crystal	symmetry	method	result	observed
Li2BiNbO6	R3, no. 146	r²SCANh	calculated least direct gap 3.05 eV; density 6.29 g/cm³; energy above competing phases 47 meV/atom	-
orthorhombic Ag2CrO4	-	hybrid DFT (HSE06)	calculated least direct gap 2.97 eV; density 5.44 g/cm³; energy above competing phases 16 meV/atom	density 5.62 g/cm³ (298 K)
Mg3WN4	Cm, no. 8	hybrid DFT (HSE06)	calculated least direct gap 4.26 eV; calculated band gap with spin-orbit coupling 4.26 eV; density 5.04 g/cm³; energy above competing phases 29 meV/atom	-
Ga2Al2Ge4TeSe3	R3m, no. 160	hybrid DFT (HSE06)	calculated least direct gap 0.91 eV; calculated band gap with spin-orbit coupling 0.81 eV	-
Ta2Te2O9	Pbcn, no. 60	hybrid DFT (HSE06)	calculated least direct gap 4.46 eV	-
NaSr3SiS3	I-43m	hybrid DFT (HSE06)	calculated least direct gap 2.39 eV; calculated band gap with spin-orbit coupling 2.21 eV	-
Cs2(NH2)I	Pnna, no. 52	hybrid DFT (HSE06)	calculated least direct gap 3.43 eV; calculated band gap with spin-orbit coupling 3.41 eV; density 3.38 g/cm³; energy above competing phases 7 meV/atom	-
MgGa3SnP5	P1, no. 1	hybrid DFT (HSE06)	calculated least direct gap 2.17 eV; calculated band gap with spin-orbit coupling 2.01 eV	-